the (223) orthorhombic Nd3WCr2B12 surface (Cmmm) was studied in r2SCAN meta-GGA, where its specific surface energy equals 2.38 J m⁻².
Within r2SCAN meta-GGA, the (310) surface of CsAu4Ga4 (I4/m) is found to have a specific surface energy of 0.61 J m⁻².
Within r2SCAN meta-GGA, the (11-20) surface of IrO3 (R-3c) is found to have a specific surface energy of 0.95 J m⁻².
Within r2SCAN+rVV10, the (001) surface of LiMoOCl2F3 (P-1) is found to have a specific surface energy of 0.13 J m⁻².
Within r2SCAN meta-GGA, the (110) surface of Mg4P6ON12 (I-43m) is found to have a specific surface energy of 2.18 J m⁻².
The (120) surface of Mn4FeAs4 (I4/m) was studied in r2SCAN meta-GGA, where its specific surface energy equals 0.57 J m⁻².
Within r2SCAN meta-GGA, the (131) orthorhombic BeIn2SnAs2P2 surface (Fmm2) is found to have a specific surface energy of 0.77 J m⁻².
Within r2SCAN+rVV10, the (102) tetragonal LiAgAl2Te4 surface (I-4) is found to have a specific surface energy of 0.50 J m⁻².
the (21-31) hexagonal BaPd5 surface (P6/mmm) was studied in r2SCAN meta-GGA, where its specific surface energy equals 1.29 J m⁻².
Within r2SCAN+rVV10, the (01-15) rhombohedral Ag2Te3 surface (R-3m) is found to have a specific surface energy of 0.40 J m⁻².
The (11-1) surface of K2HgZn2SiTe6 (C2/c) was studied in r2SCAN meta-GGA, where its specific surface energy equals 0.22 J m⁻².
Within r2SCAN meta-GGA, the (100) cubic LiZrSe2 surface (Fd-3m) is found to have a specific surface energy of 0.36 J m⁻².
The (102) surface of NiZnAl4 (P4/mmm) (no spin) was studied in r2SCAN meta-GGA, where its specific surface energy equals 1.04 J m⁻².
The (0001) surface of K2SnTeO6 (R3) was studied in r2SCAN meta-GGA, where its specific surface energy equals 0.27 J m⁻².
Within r2SCAN meta-GGA, the (0001) trigonal ScAlTeO6 surface (P312) (remark: may be polar) is found to have a specific surface energy of 3.56 J m⁻².
the (102) monoclinic ordered FeSe1.5S0.5 surface (Pm) (non-spin-polarized) was studied in r2SCAN+rVV10 (remark: may be polar), where its specific surface energy equals 1.28 J m⁻².
the (110) orthorhombic Cs3NbTe4 surface (Pnma) was studied in r2SCAN+rVV10, where its specific surface energy equals 0.24 J m⁻².
the (211) cubic Nd3Au3As4 surface (I-43d) was studied in r2SCAN meta-GGA (remark: may be polar), where its specific surface energy equals 0.88 J m⁻².
Within r2SCAN meta-GGA, the (11-23) rhombohedral BaNi3P7 surface (R3m) (remark: perhaps lowered by a distortion) is found to have a specific surface energy of 0.32 J m⁻².
the (111) monoclinic Cu3AlGeS5 surface (Cc) was studied in r2SCAN meta-GGA (remark: may be polar), where its specific surface energy equals 0.58 J m⁻².
Within r2SCAN meta-GGA, the (001) surface of Fe2Zn (Immm) is found to have a specific surface energy of 1.78 J m⁻².
As measured, TaC (phase not stated) has a mean surface energy of 1.29 J/m² (1373 K). Within r2SCAN meta-GGA, the (10-13) hexagonal TaC surface (P6_3/mmc) is found to have a specific surface energy of 2.52 J m⁻².
Within r2SCAN meta-GGA, the (100) epsilon-Bi2O3 surface (Pccn) is found to have a specific surface energy of 0.21 J m⁻².
The (311) surface of LiAuZn2 (Fm-3m) was studied in r2SCAN meta-GGA, where its specific surface energy equals 1.10 J m⁻².
The (103) surface of LaZnPO (P4/nmm) was studied in r2SCAN+rVV10 (remark: may be polar), where its specific surface energy equals 1.13 J m⁻².
the (010) orthorhombic Ba4In6O13 surface (Iba2) was studied in r2SCAN meta-GGA, where its specific surface energy equals 1.09 J m⁻².
Within r2SCAN+U, the (01-12) surface of Mg4VO5 (R-3m) (remark: may be polar) is found to have a specific surface energy of 2.63 J m⁻².
the (11-20) rhombohedral Rb6ZnTl6Ge6 surface (R-3) was studied in DFT (PBEsol), where its specific surface energy equals 0.16 J m⁻².
the (103) tetragonal CdGaAlSiAs4 surface (P-42_1m) was studied in r2SCAN meta-GGA, where its specific surface energy equals 0.79 J m⁻².
Within r2SCAN meta-GGA, the (311) L21 Co2FeSn surface is found to have a specific surface energy of 1.86 J m⁻².
Within r2SCAN+rVV10, the (210) surface of SrCdSi (F-43m) is found to have a specific surface energy of 0.90 J m⁻².
Within r2SCAN meta-GGA, the (11-21) hexagonal VSe surface (P6_3/mmc) (remark: may be polar) is found to have a specific surface energy of 1.38 J m⁻².